With r2SCAN+rVV10, we obtain for Rb2PdCuF6 (space group Fm-3m) (on the lattice of Rb2PdAgF6) a spin polarization around the Fermi energy of 99.99 % and a maximum local spin moment of 1.349 μB.
With DFT-PBEsol, we obtain for CdHgZn2S4 (space group P3m1) a Debye temperature from elastic constants of 242.9 K.
With DFT-PBEsol, we obtain for Cd2Zn5STe6 (space group R3m) a G_H of 19.78 GPa, an aggregate Young's modulus Y (VRH) of 52.25 GPa, a C11 of 76.70 GPa, a C12 of 34.05 GPa and a C13 of 31.01 GPa.
With DFT-HSE06, we obtain for NaCO3 (space group R-3c) a lowest optical phonon frequency at Γ (imaginary shown as negative) of 96.74 cm⁻¹.
With DFT (LDA), we obtain for Si2TiS3Se3 (space group P3m1) a DOS within ~0.2 eV of E_F of 0.105 states/eV per atom.
With vdW-DF-C09, we obtain for Cs2MgI2Br2 (space group I4/mmm) a formation energy from the elements of -2.01 eV/atom.
With PET-OMAD-S+D3(BJ) (machine-learned potential), we obtain for MgZn3S3Te (space group P3m1) (remark: without LO-TO splitting) a maximum zone-center phonon frequency (no LO-TO splitting) of 400 cm⁻¹.
With DFT-PBEsol, we obtain for C49 hafnium disilicide (space group Cmcm) (under biaxial strain of +0.5% in the (010) plane) a DOS within ~0.2 eV of E_F of 0.236 states/eV per atom, a strain energy per atom of 0.765 meV/atom and a direction-averaged in-plane stress σ_ip (positive for tension) of 1.521 GPa.
Calculations on silver gallium ditelluride (space group R3m) (in the unit cell of AgInTe2) with DFT-PBEsol yield a calculated band gap of 0.00 eV. When unstrained AgGaTe2 (chalcopyrite, I-42d) is measured, the band gap is 1.32 eV (300 K).
Calculations on NbPtCu4 (space group F-43m) with DFT-PBEsol yield a DOS within ~0.2 eV of E_F of 0.603 states/eV per atom, a G_H of 95.40 GPa, an aggregate Young's modulus Y (VRH) of 249.1 GPa, a C11 of 337.0 GPa, a C12 of 151.3 GPa and a C44 of 97.12 GPa.
Calculations on Sc2ZnO4 (space group R3m) (P = 4 GPa) with DFT-r2SCAN yield a lowest optical phonon frequency at Γ (imaginary shown as negative) of 96.14 cm⁻¹, a lattice thermal conductivity (κ_xx + κ_yy + κ_zz)/3 at 300 K of 8.662 W/mK, a κ_lat ⊥ c at 300 K of 9.734 W/mK, a c-axis phonon thermal conductivity κ_ph at T = 300 K of 6.518 W/mK and a direction-averaged lattice contribution to the thermal conductivity at 300 K with every element isotopically pure of 8.759 W/mK.
Calculations on Ta2Nb (space group I4/mmm) with DFT-r2SCAN (remark: without LO-TO splitting) yield a maximum zone-center phonon frequency (no LO-TO splitting) of 181 cm⁻¹.
Calculations on La2Ru2GeSi (space group P4mm) with DFT (LDA) yield a volume per atom of 20.6 A^3/atom.
Calculations on Y3PS2 (space group P-3m1) with DFT-HSE06 yield a DOS within ~0.2 eV of E_F of 0.297 states/eV per atom.
Calculations on Nowotny–Juza lithium zinc phosphide (under biaxial strain of -1% in the (111) plane) with PBEsol+D3 yield a strain energy per atom of 1.633 meV/atom and a direction-averaged in-plane stress σ_ip (positive for tension) of -1.792 GPa.
Calculations on BiGaWO6 (space group P312) with r2SCAN+D3(BJ) yield a formation energy from the elements of -1.98 eV/atom.
With DFT-r2SCAN, we obtain for inverse spinel triiron tetraoxide (P = 15 GPa) (remark: doubtful: the run may have ended in a false, metastable or unconverged electronic or spin state) a net magnetization of 2.00 μ_B/atom. Measurements on Fe3O4 (inverse spinel, Fd-3m) at ambient pressure find a saturation moment per atom of 0.586 μB (low temperature).
Calculations on BaSrO4 (space group Cmmm) with r2SCAN+D3(BJ) (remark: doubtful: it includes the strain energy of another functional's geometry) yield a mixing energy relative to BaO2 and SrO2 in the I4/mmm structure of 34.06 meV/atom.
With DFT-r2SCAN, we obtain for rock-salt YS (space group Fm-3m) a DOS within ~0.4 eV of E_F of 0.406 states/eV per atom.
With DFT-HSE06, we obtain for Rb4KH5 (space group R-3m) a formation energy from the elements of -0.19 eV/atom.
With vdW-DF3-opt2, we obtain for K2AgSbO4 (space group I-4) (under biaxial strain of -1% in the (001) plane) a volume per atom of 18.0 A^3/atom.
With MACE-MPA-0 (machine-learned potential), we obtain for Na2SnGeTe4 (space group Fmm2) a formation energy from the elements of -0.41 eV/atom.
Calculations on InVO2 (space group R-3m) with DFT (LDA) yield a net magnetization of 0.41 μ_B/atom.
Calculations on Cs3InCl6 (space group R-3) with DFT-HSE06 yield a theoretical density of 3.175 g/cm3, a mean NN distance of 2.821 Å, a lattice parameter a of 8.342 Å, a c-axis lattice parameter of 18.91 Å and an avg. distance from Cs to its 6 NNs of 3.523 Å.
Calculations on SrAg2PbCl6 (space group R-3) (+1.5% uniaxial strain along [1-100]) with r2SCAN+rVV10 yield a volume per atom of 28.5 A^3/atom.
Calculations on Ag2Ga2SSe3 (space group C2) with TM yield a formation energy from the elements of -0.40 eV/atom.
With r2SCAN+rVV10, we obtain for Pb3Zn2S5 (space group R3m) a lowest optical phonon frequency at Γ (imaginary shown as negative) of 24.58 cm⁻¹.
With PET-OMat-S (machine-learned potential), we obtain for Mn2OsSi (space group Pmmm) a lowest optical phonon frequency at Γ (imaginary shown as negative) of 106.6 cm⁻¹.
Calculations on Rb2SrMgBi2 (space group P-4m2) with MACE-MPA-0 (machine-learned potential) yield a lowest optical phonon frequency at Γ (imaginary shown as negative) of 46.90 cm⁻¹.
Calculations on wurtzite gallium mononitride (space group P6_3mc) (under biaxial strain of +2% in the (10-10) plane) with DFT-r2SCAN yield a strain energy per atom of 11.19 meV/atom and a direction-averaged in-plane stress σ_ip (positive for tension) of 7.712 GPa.
Calculations on Mn2FeIn (space group P4/mmm) with AM05 yield a DOS within ~0.2 eV of E_F of 1.060 states/eV per atom, a mean carrier speed at the Fermi energy of 2.245 10⁵ m/s, a spin polarization around the Fermi energy of 19.90 % and a maximum local spin moment of 2.663 μB.
With AM05, we obtain for Ga2Al2N3As (space group Cm) a DOS within ~0.2 eV of E_F of 0.080 states/eV per atom.